DFT (r2SCAN) gives Ca1 P1 Pt5 (space group P4/mmm, tetragonal) a shear modulus of 61.7 GPa, an E-modulus of 167 GPa, a lateral contraction ratio ν of 0.35, a crystal density of 15.4 g/cm³, a bulk modulus under hydrostatic loading of 188 GPa and an A^U of 1.4.

r²SCAN+rVV10 gives the 151Eu Mössbauer spectrum of Eu2 S4 Sn1 (space group Pbam, orthorhombic) a Eu isomer shift δ (vs. EuF3) of -9.0 mm/s, a Mössbauer quadrupole coupling of europium of -10.75 mm/s, a principal component of the electric field gradient at the europium site of -8.55 ×10²¹ V/m² and an electric field gradient asymmetry η at the europium nucleus of 0.36.